First-principles data

compound; symmetry; system; functional; remark; valence band maximum below the vacuum level [eV]
monoclinic Au3TlO6; C2/m; 2D sheet, 1 layer; HISS; -; 8.12
rhombohedral LaK3Br6 (11-20); R-3; 4.1 Å film; DFT (PBEsol); -; 5.90
monoclinic CdVI4; C2/m; 2D sheet, 1 layer; HSE06+D3; -; 6.31
rhombohedral SrI2 (strontium diiodide); R-3m; 2D sheet, 1 layer; r2SCAN+D4; -; 7.23
K2TlBr3; Immm; (100) surface, 9.3 Å film; r2SCAN meta-GGA; -; 5.32
vacancy-ordered double perovskite rubidium hexaiodopalladate(IV); -; (111) surface, 19.1 Å film; SCAN+rVV10; -; 5.70
orthorhombic Ga2BN3 (100); Imm2; 4.4 Å film; HLE17; -; 6.50
monoclinic HfTlS2Cl (010); P2_1/m; 12.8 Å film; MS1; -; 5.78
rhombohedral ordered AlAs0.4Sb0.6 (11-20); R3m; 6.3 Å film; DFT-LDA; -; 5.19
ordered MoTe1.5Se0.5; -; 2D sheet; DFT-LDA; doubtful; 5.11
MgZnSi2O6; C2/c; (110) surface, 12.9 Å film; DFT-LDA; -; 7.07
rhombohedral ordered Cd0.8Zn0.2O (11-20); R3m; 3.5 Å film; DFT (PBEsol); -; 5.41
trigonal ordered BaCd0.5Zn0.5OS (11-20); P3m1; 6.1 Å film; r2SCAN meta-GGA; -; 4.68
orthorhombic InSnAgSe3 (010); Cmcm; 13.4 Å film; HSE06 hybrid DFT; -; 5.33
trigonal SnLa2I2; P-3m1; 2D sheet, 2 layers; DFT-LDA; -; 4.74
trigonal PtSSe; P-3m1; 2D sheet, 4 layers; rev-vdW-DF2; -; 5.65
Cs5CuSb2; R-3m; (11-20) surface, 12.7 Å film; HSE06 hybrid DFT; -; 2.24
NiBi2F8; -; sheet; r2SCAN+rVV10; -; 7.76
trigonal Zn2MgN2 (11-20); P-3m1; 9.9 Å film; DFT (PBEsol); -; 4.43
tetragonal CaCs2F4 (001); I4/mmm; 14.7 Å film; DFT (PBEsol); -; 6.06
orthorhombic Ca2BN2Cl (001); Pnma; 9.0 Å film; optB88-vdW; -; 2.97
Ba3Sc2Bi4; C2/m; (110) surface, 13.8 Å film; r2SCAN meta-GGA; -; 3.50
ZnCd2Se3; -; thin (110)-oriented layer, about 8 Å thick ({21-30} on the underlying hexagonal axes), with S for the outermost Se; vdW-DF2; -; 6.14
monoclinic GeSi5 (010); P2/c; 10.9 Å film, hydrogen-capped; mTASK; doubtful: the cell's symmetry or starting geometry may have kept it from a lower structure; 5.07
tetragonal ordered Cd0.2Hg0.4Zn0.4Se (100); I-4m2; 8.3 Å film; DFT-LDA; -; 5.50
rhombohedral ordered Rb0.8K0.2H (11-20); R-3m; 8.3 Å film; r2SCAN meta-GGA; -; 3.39
tetragonal CrBr2 (chromous bromide); P4_2/mnm; (001) surface, 3.7 Å film; r2SCAN meta-GGA; -; 5.77
monoclinic HfCu2Sr2Se5 (010); C2/m; 4.0 Å film; rev-vdW-DF2; -; 5.20
CsLaTe2; R3m; (11-20) surface, 7.0 Å film; HISS; -; 4.55
double perovskite WNiCa2O6 (010); -; 8.3 Å film; DFT (PBEsol); -; 4.94
SrWO4; Cmc21; (110) surface, 11.2 Å film; DFT (PBEsol); doubtful: the cells may differ in a second way, such as a distortion that only some of them made, so their differences needn't come from the stated change; 6.06
hexagonal ZnKP (11-20); P6_3/mmc; 8.1 Å film; PBEsol+D3(BJ); -; 3.65